Computed values

With r²SCAN+U, we obtain for monoclinic K2Mn7Fe4O22H2 [Cm, No. 8] a volume of 10.2 A^3/atom.
Calculations on trigonal MoFeCl6 [P-31m, No. 162] (transition: Néel) with HSE06 fit to orders yield a mean-field T_N from exchange constants fitted to magnetic orderings in HSE06 of 553 K, a Weiss temperature θ from exchange constants fitted to HSE06 spin-configuration energies of -642 K and a width of the magnon spectrum from mapping HSE06 energies of magnetic orders onto a spin model of 68 meV.
With r²SCAN+U, we obtain for monoclinic MoFe2O5 [P21/m, No. 11] a formation enthalpy of -1.71 eV per atom.
Calculations on orthorhombic Fe2SiO3Se [Pbcm, No. 57] with r²SCAN+rVV10 yield a formation enthalpy of -1.71 eV per atom.
Calculations on MnAlZrO5 [P4mm] with r²SCAN+U yield a crystal density of 4.10 g/cm3, a formation energy with respect to competing phases of 324 meV atom⁻¹ and an electronic DOS g(EF) of 0.21 per eV per atom.
With r²SCAN+rVV10, we obtain for rhombohedral SnGaBi2Te6 [R-3m, No. 166] a formation enthalpy of -0.18 eV per atom.
Calculations on Bi2O3 [Fdd2] with G0W0 with spin-orbit coupling yield a calculated E_gap of 3.05 eV. Experiment gives Bi2O3 (δ) a band gap of 2.75 eV (indirect).
Calculations on tetragonal RhMnO4 [I41md, No. 109] with r²SCAN yield a largest local moment of 2.38 μ_B, a magnetization of 0.00 T and an energetic preference for ferromagnetism over the lowest-lying alternative ordering of -5 meV per magnetic atom.